Simulation summary

| crystal | space group | system | functional | remark | γ_surf [J m⁻²] | experimental value |
|---|---|---|---|---|---|---|
| RuCo3Al4(110) | P4/mmm | 10.1 Å thick film | PBE | doubtful: it includes the strain energy of another functional's geometry | 2.17 | - |
| Hf2Ti2CN3(11-20) | R-3m | 6.3 Å thick film | PBE | - | 2.83 | - |
| BaCuGaP2 | I-4m2 | (100) surface, 5.9 Å film | PBE | - | 0.76 | - |
| LaPd2Ge2 | I4/mmm | (100) surface, 4.4 Å film | PET-MAD-S 1.6 (machine-learned potential) | - | 1.17 | - |
| Mg2Zn4S3Te3(010) | Cm | 18.5 Å thick film | PET-OMat-S+D3(BJ) (machine-learned potential) | - | 0.29 | - |
| CaF2-type CoSi2(110) | - | 5.6 Å thick film | rev-vdW-DF2 | doubtful: it includes the strain energy of another functional's geometry | 1.93 | - |
| ScInAlN3(11-20) | P3m1 | 7.8 Å thick film | PBEsol | - | 2.27 | - |
| rutile VO2(001) | P4_2/mnm | 7.0 Å thick film | PET-OMat-S (machine-learned potential) | - | 1.51 | - |
| CdZnSeTe(11-20) | R3m | 8.6 Å thick film | PBEsol | - | 0.33 | - |
| TaNbFe4Al2(11-20) | R-3m | 6.3 Å thick film | optB88-vdW | doubtful: it includes the strain energy of another functional's geometry | 2.94 | - |
| α-WSi2(101) | - | 9.0 Å thick film | MACE-MPA-0 (machine-learned potential) | - | 2.27 | - |
| ilmenite CdSnO3(0001) | - | 4.9 Å thick film | MACE-MPA-0 (machine-learned potential) | - | 0.60 | - |
| rock-salt MgS | Fm-3m | (001) surface, 13.1 Å film | PET-OMAD-S (machine-learned potential) | - | 0.45 | - |
| TaMo2(100) | Fmmm | 4.8 Å thick film | PBEsol | - | 3.61 | - |
| TaMoC2(11-20) | P-6m2 | 4.4 Å thick film | r2SCAN | - | 3.16 | - |
| Ga3Al2Sb5(11-20) | R3m | 4.4 Å thick film | PBE | - | 0.39 | - |
| Sr2NF(11-20) | R-3m | 5.7 Å thick film | PBE | - | 1.00 | - |
| ScHfRu2 | P4/mmm | (110) surface, 4.6 Å film | PBEsol | doubtful: it includes the strain energy of another functional's geometry | 2.32 | - |
| RuRhAl2 | P4/mmm | (110) surface, 4.2 Å film | PET-OMat-S (machine-learned potential) | - | 2.13 | - |
| CsCl-type RbCl(110) | - | 13.7 Å thick film | LAK | doubtful: it includes the strain energy of another functional's geometry | 0.26 | - |
| TiTaAl2(110) | Pmmm | 4.6 Å thick film | MACE-MPA-0 (machine-learned potential) | - | 1.71 | - |
| GeSb2Se2Te2 | R-3m | (10-11) surface, 3.5 Å film | r2SCAN+rVV10 | doubtful: it includes the strain energy of another functional's geometry | 0.47 | - |
| Ga3AlN4(010) | Cm | 6.4 Å thick film | SevenNet-l3i5+D3(BJ) (machine-learned potential) | - | 2.14 | - |
| rock salt AgCl(001) | - | 10.9 Å thick film | PBE+D3 | doubtful: it includes the strain energy of another functional's geometry | 0.36 | - |
| Co(001) | Fm-3m | 8.7 Å thick film | SevenNet-l3i5 (machine-learned potential) | - | 2.21 | Co (Fm-3m): mean surface energy 2.282 J/m² (high temperature, near melting point) |
| Mg2SnSiN4 | I-4 | (100) surface, 11.8 Å film | PBEsol | - | 2.91 | - |
| Co9Cu | Amm2 | (010) surface, 6.3 Å film | LDA | doubtful: it includes the strain energy of another functional's geometry | 3.97 | - |
| CaMgO4 | P21/c | (001) surface, 10.3 Å film | PBE | doubtful: it includes the strain energy of another functional's geometry | 0.60 | - |
| zinc blende CdO(110) | - | 10.8 Å thick film | rSCAN | doubtful: it includes the strain energy of another functional's geometry | 0.91 | CdO (Fm-3m): mean surface energy 0.5 J/m² (rough surface enthalpy from heat of dissolution of powder, heat of solution calorimetry) |
| CSi3(11-20) | P3m1 | 8.4 Å thick film | LDA | doubtful: it includes the strain energy of another functional's geometry | 0.84 | - |
| InP(110) | - | 12.6 Å thick film | SevenNet-l3i5 (machine-learned potential) | - | 0.57 | surface energy 0.86 J/m² ((110) face, fracture surface energy) |
| YB12 | Fm-3m | (001) surface, 7.5 Å film | PBE | - | 3.73 | - |